Formula; Space group; Case; measured; Method; Remark; Result
Hf2ZrVN2; Pm, monoclinic; lattice parameters set to Hf2TiVN2 values; -; DFT (r2SCAN); -; computed band gap 0.0 eV
LaTaNi2Ge2; P-3m1, trigonal; -; -; DFT (r2SCAN); -; "density of states within about 0.2 eV of the Fermi level 0.703 states/eV per atom; Drude plasma energy (mean over directions) 3.219 eV; Drude plasma energy (in the basal plane) 3.645 eV; Drude plasma energy (along c) 2.122 eV; resistivity times mean free path, ρλ (mean over directions) 15.62 10⁻¹⁶ Ω m²; resistivity times mean free path, ρλ (in the basal plane) 13.42 10⁻¹⁶ Ω m²"
MoNi4; R-3m, rhombohedral; -; -; WC; -; magnetic moment 0.3 μB/atom
Nb6InBi; Pm-3, cubic; -; -; DFT (r2SCAN); without LO-TO splitting; highest zone-center phonon 197 cm-1
YCuS2; P2/m, monoclinic; -; -; PET-OMAD-S (machine-learned potential); -; bulk modulus 72 GPa
YZrB4; P6/mmm, hexagonal; superlattice with 2/2 periodicity; -; HSE12s; -; computed band gap 0.0 eV
BeCdSi2As4; I-4, tetragonal; -; -; DFT (r2SCAN); -; computed band gap 1.4 eV
chalcopyrite AuInTe2; -; -; -; r2SCANh; -; volume 33 Å³/atom
V2PdGa; P4/mmm, tetragonal; -; -; DFT (r2SCAN); -; "density of states within about 0.2 eV of the Fermi level 0.881 states/eV per atom; mean Fermi velocity 3.454 10⁵ m/s; Drude plasma energy (mean over directions) 5.431 eV; Drude plasma energy (in the basal plane) 5.831 eV; Drude plasma energy (along c) 4.527 eV; resistivity times mean free path, ρλ (mean over directions) 7.496 10⁻¹⁶ Ω m²"
tetragonal AgInSe2; -; -; -; DFT (PBEsol); -; lowest optical phonon at the zone centre (negative if imaginary) 25.93 cm⁻¹
Ta2O5; Pmmn; +1% uniaxial strain along [001]; Ta2O5 (phase not stated): thermal conductivity = 0.2 W/(m K) (thin film coating, photothermal displacement); PET-MAD-S 1.6 (machine-learned potential); -; "mean lattice thermal conductivity at 300 K 9.595 W/(m K); mean lattice thermal conductivity at 300 K with a single isotope of each element 9.599 W/(m K)"
SnPb2SiO8; C2/m, monoclinic; -; -; B3LYP; -; volume 12 Å³/atom
Ga5Al2P3Sb4; R3m, rhombohedral; -3% equibiaxial strain in (0001); -; DFT (PBEsol); -; volume 24 Å³/atom
Sc3As2Se; Immm, orthorhombic; -; -; DFT (r2SCAN); -; density of states within about 0.2 eV of the Fermi level 0.311 states/eV per atom
Sr3BeN2O; P4/mmm, tetragonal; lattice parameters set to Ca3BeN2O values; -; hybrid DFT (HSE06); -; computed smallest direct gap 2.272 eV
H5NI2; Imm2; -; -; DFT-LDA; -; electron effective mass 0.29 m_e
K2AuH; R-3m, rhombohedral; -; -; PET-MAD-S 1.6 (machine-learned potential); -; bulk modulus 14 GPa
SnGeSeTe; P4mm, tetragonal; at 1.5 GPa; -; DFT (PBEsol); -; "lattice constant a 4.156 Å; lattice constant c 6.083 Å; density 6.290 g/cm³; mean distance to the nearest neighbour 2.759 Å; shortest distance from Ge to its first shell of neighbours 2.567 Å; longest distance from Ge to its first shell of neighbours 2.567 Å"
Sc3NiCu2; Cmmm, orthorhombic; +3% equibiaxial strain in (001); -; DFT (r2SCAN); -; volume 17 Å³/atom
Ag3AuTe2; R32, rhombohedral; -; -; r2SCAN+D4; -; formation energy 0.0 eV/atom
YTiCu2; P4/mmm; -; -; PET-OMat-S (machine-learned potential); -; lowest optical phonon at the zone centre (negative if imaginary) 99.74 cm⁻¹
Ca2SiGe3O10; P-1, triclinic; -; -; DFT (r2SCAN); -; electron effective mass 0.37 m_e
GeSiS2Se2; C2; -; -; DFT-LDA; -; formation energy -0.4 eV/atom
Zr2TaB6; P6/mmm; -; -; LDA (VWN)+SOC; -; density of states within about 0.2 eV of the Fermi level 0.199 states/eV per atom